amorphous HfO$_{2}$ with 6.7×10¹⁴ OH/cm², full inhibitor layer of 1,2-ethanedithiol (bound by ethanedithiol + OH* → C2H5S2* + H2O), A = 1.19 nm², θ = 3.3 molecules nm⁻²; HSE06-D3(BJ)//r2SCAN+rVV10 (remark: r2SCAN+rVV10 missed its lab check on layers' densities and losses; one patch of a glass that a learned potential made; the full layer is unfavourable at 200 °C and 100 Pa); average reaction energy per molecule: -0.48 eV; ΔE$_{r}$ of re-attaching the weakest-held molecule: -0.06 eV
clean Ru(0001), full inhibitor layer of benzaldehyde (bound by benzaldehyde → C7H5O* + ½ H2), A = 1.57 nm², θ = 2.5 molecules nm⁻²; r2SCAN+rVV10 (remark: this method missed its lab check on layers' densities and losses); average reaction energy per molecule: -2.81 eV; ΔE$_{r}$ of re-attaching the weakest-held molecule: -1.44 eV
clean Cu(111), full inhibitor layer of ethanethiol (bound by EtSH → C2H5S* + ½ H2), A = 1.48 nm², θ = 6.1 molecules nm⁻²; r2SCAN+rVV10 (remark: this method missed its lab check on layers' densities and losses); average reaction energy per molecule: -1.39 eV; ΔE$_{r}$ of re-attaching the weakest-held molecule: -1.48 eV
amorphous SiO2 with 4.1 OH per nm², full inhibitor layer of trimethoxy(propyl)silane (bound by Si(nPr)(OMe)3 + H* → SiC5H13O2* + CH4O), 1.45 nm² cell, 2.8 molecules per nm²; optB88-vdW//r2SCAN+rVV10 (remark: r2SCAN+rVV10 missed its lab check on layers' densities and losses; one patch of a glass that a learned potential made; the slab has a lower form; this layer may not form); average reaction energy per molecule: -0.88 eV; ΔE$_{r}$ of re-attaching the weakest-held molecule: -0.98 eV
bare TiN(100) slab, full inhibitor layer of CF3COOH (bound by CF3COOH → C2O2F3* + ½ H2), A = 1.78 nm², θ = 5.6 molecules nm⁻²; r2SCAN+rVV10 (remark: this method missed its lab check on layers' densities and losses); average reaction energy per molecule: -2.62 eV; ΔE$_{r}$ of re-attaching the weakest-held molecule: -2.41 eV
amorphous Si$_{3}$N$_{4}$ with surface densities of 4.3 NH$_{2}$ and 4.3 NH per nm², full inhibitor layer of benzaldehyde (bound by benzaldehyde + H* → C7H7O*), A = 1.16 nm², θ = 4.3 molecules nm⁻²; r2SCAN+rVV10 (remark: this method missed its lab check on layers' densities and losses; one patch of a glass that a learned potential made; the slab has a lower form; this layer may not form); average reaction energy per molecule: -0.89 eV; ΔE$_{r}$ of re-attaching the weakest-held molecule: -0.84 eV
bare W(110), full inhibitor layer of bis(dimethylamino)dimethylsilane (bound by SiMe2(NMe2)2 → SiC4H12N* + C2H6N*), 1.48 nm² cell, 1.3 molecules per nm²; RPBE//r2SCAN+rVV10 (remark: r2SCAN+rVV10 missed its lab check on layers' densities and losses); average reaction energy per molecule: -0.36 eV; ΔE$_{r}$ of re-attaching the weakest-held molecule: 0.07 eV
clean Mo(110), full inhibitor layer of acetic acid (bound by AcOH → C2H3O* + O* + ½ H2), A = 1.54 nm², θ = 3.9 molecules nm⁻²; rev-vdW-DF2//r2SCAN+rVV10 (remark: r2SCAN+rVV10 missed its lab check on layers' densities and losses; the first product reacted further); average reaction energy per molecule: -3.22 eV; ΔE$_{r}$ of re-attaching the weakest-held molecule: -2.67 eV
amorphous Al$_{2}$O$_{3}$ with 7.2×10¹⁴ OH/cm², full inhibitor layer of 1-hexyne (bound by BuCCH + H* → C6H11*), A = 1.11 nm², θ = 3.6 molecules nm⁻²; rev-vdW-DF2//r2SCAN+rVV10 (remark: r2SCAN+rVV10 missed its lab check on layers' densities and losses; one patch of a glass that a learned potential made; sensitive to the site; the slab has a lower form; this layer may not form); average reaction energy per molecule: -1.84 eV; ΔE$_{r}$ of re-attaching the weakest-held molecule: -1.72 eV
amorphous Ta$_{2}$O$_{5}$ with 4.7×10¹⁴ OH/cm², full inhibitor layer of pyridine (bound by pyridine → pyridine*), A = 1.27 nm², θ = 1.6 molecules nm⁻²; r2SCAN+rVV10 (remark: this method missed its lab check on layers' densities and losses; one more molecule would fit; one patch of a glass that a learned potential made; the slab has a lower form); average reaction energy per molecule: -1.40 eV; ΔE$_{r}$ of re-attaching the weakest-held molecule: -1.31 eV
bare Co(0001), full inhibitor layer of ethanol (bound by EtOH → C2H5O* + ½ H2), 1.47 nm² cell, 5.4 molecules per nm²; r2SCAN+rVV10 (remark: this method missed its lab check on layers' densities and losses); average reaction energy per molecule: -0.95 eV; ΔE$_{r}$ of re-attaching the weakest-held molecule: -0.67 eV
Si(100)-2×1:H, with a single H on every dimer atom, full inhibitor layer of butylphosphonic acid (bound by BuPO3H2 + H* → PC4H10O3* + H2), A = 1.18 nm², θ = 5.1 molecules nm⁻²; rev-vdW-DF2//r2SCAN+rVV10 (remark: r2SCAN+rVV10 missed its lab check on layers' densities and losses; this layer may not form); average reaction energy per molecule: -1.42 eV; ΔE$_{r}$ of re-attaching the weakest-held molecule: -0.93 eV